DFT results

When a Cl atom (bonded to Ge, and to Hf of the surface) of intact adsorbed GeCl4 on hydroxylated m-HfO₂(-111) with terminal and bridging OH coverages of 2.3 and 2.3 nm⁻² (0.76 nm⁻² coverage) is calculated with PBEsol ΔSCF on r2SCAN+rVV10 geometries (remark: its lab check passed, but had no case like this; at best metastable, as a reacted form is lower), the Cl 2p3/2 binding energy (referenced to the vacuum level of the adsorbate-free surface, calibrated to one measured line) is 203.78 eV. When a Cl atom (bonded to W, and to 3 Mo of the surface; one of 2 alike) of intact adsorbed WCl5 on bare Mo(110) (coverage 0.89 per nm²) is calculated with r2SCAN ΔSCF on r2SCAN+rVV10 geometries (remark: its lab check passed, but had no case like this; at best metastable, as a reacted form is lower), the E_B(Cl 2p3/2) (E_F = 0, calibrated to one experimental line) is 199.48 eV. We ran HSE06 ΔSCF on r2SCAN+rVV10 geometries on a Cl atom (bonded to Al) of intact adsorbed AlCl3 on AlN(0001), with three F for every four top Al atoms (coverage 1.00 per nm²) (remark: its lab check passed, but had no case like this; the slab has an unscreened polarization field; partly dissociated, with a bond stretched by over 18%; the slab's own field lowers the top's lines by roughly 0.55 eV against the substrate's; at best metastable, as a reacted form is lower; a bond of the surface opens) and found that its Cl 2p3/2 binding energy (referenced to the vacuum level of the adsorbate-free surface, calibrated to one measured line) is 205.25 eV. When a Cl atom (bonded to Hf, and to Al of the surface; one of 3 alike) of intact adsorbed HfCl4 on pristine (1-102) facet of α-phase Al₂O₃ (0.82 nm⁻² coverage) is calculated with HSE06 ΔSCF on r2SCAN+rVV10 geometries (remark: its lab check passed, but had no case like this), the Cl 2p3/2 binding energy (referenced to the vacuum level of the adsorbate-free surface, calibrated to one measured line) is 204.35 eV. When a Cl atom (in Cl2Hf; bonded to Hf; accepting an H bond from O; one of 2 alike) of the adsorbed product of the step O-HfCl3* + H → O-HfCl2* + HCl (earlier: HfCl4 binds at O-H and loses Cl as HCl) on α-cristobalite SiO2(101) with 4.9 single silanols per nm² (coverage 0.61 per nm²) is calculated with r2SCAN ΔSCF on r2SCAN+rVV10 geometries (remark: its lab check passed, but had no case like this; the product may have lower forms), the Cl 2p3/2 binding energy (referenced to the vacuum level of the adsorbate-free surface, calibrated to one measured line) is 204.34 eV. We ran PBEsol ΔSCF on r2SCAN+rVV10 geometries on a Cl atom (bonded to Si; 1.9 Å above the adsorbate-free surface's top heavy atom) of intact adsorbed SiCl4 on bare monoclinic ZrO2(-111) (coverage 0.75 per nm²) (remark: its lab check passed, but had no case like this; at best metastable, as a reacted form is lower) and found that its Cl 2p3/2 binding energy (referenced to the vacuum level of the adsorbate-free surface, calibrated to one measured line) is 204.07 eV. We ran r2SCAN ΔSCF on r2SCAN+rVV10 geometries on a Cl atom (in AlCl2; bonded to Al) of the adsorbed product of the step AlCl3 → AlCl2* + Cl* on bare Pt(111) (coverage 0.94 per nm²) (remark: its lab check passed, but had no case like this; the program warned about the relaxation's electronic state; the product may have lower forms) and found that its E_B(Cl 2p3/2) (E_F = 0, calibrated to one experimental line) is 198.18 eV. We ran r2SCAN ΔSCF on r2SCAN+rVV10 geometries on a Cl atom (bonded to Si, and to W of the surface) of intact adsorbed SiH2Cl2 on bare W(110) (coverage 0.88 per nm²) (remark: its lab check passed, but had no case like this; at best metastable, as a reacted form is lower) and found that its E_B(Cl 2p3/2) (E_F = 0, calibrated to one experimental line) is 198.89 eV. We ran r2SCAN ΔSCF on r2SCAN+rVV10 geometries on a Cl atom (bonded to Al; one of 2 alike) of intact adsorbed AlMeCl2 on (OH + H)/Si(100)-(2×1) (one pair per dimer, all OH on one side of the row) (0.85 nm⁻² coverage) (remark: its lab check passed, but had no case like this; the surface is metastable, as it has a lower form) and found that its Cl 2p3/2 binding energy (referenced to the vacuum level of the adsorbate-free surface, calibrated to one measured line) is 203.28 eV. When a Cl atom (bonded to In of the surface) of the adsorbed product of the step MoO2Cl2 → MoO2Cl* + Cl* on bare (110) face of InAs (0.64 nm⁻² coverage) is calculated with r2SCAN ΔSCF on r2SCAN+rVV10 geometries (remark: its lab check passed, but had no case like this; the product may have lower forms), the Cl 2p3/2 binding energy (referenced to the vacuum level of the adsorbate-free surface, calibrated to one measured line) is 202.46 eV. We ran HSE06 ΔSCF on r2SCAN+rVV10 geometries on a Cl atom (in Cl4Si2; bonded to Si) of reacted Si2Cl6 (split into Cl4Si2 (on N and Si) and 2 × Cl (on Si)) on beta-Si₃N₄ (0001) (clean surface) (0.67 nm⁻² coverage) (remark: its lab check passed, but had no case like this; the surface is metastable, as it has a lower form; other products may be lower) and found that its Cl 2p3/2 binding energy (referenced to the vacuum level of the adsorbate-free surface, calibrated to one measured line) is 205.64 eV.